Simulation summary

Y5BSe4 [I4/m] / r2SCAN meta-GGA / distance between the nearest yttrium and boron atoms: 2.58 Å / distance between the nearest yttrium and selenium atoms: 2.86 Å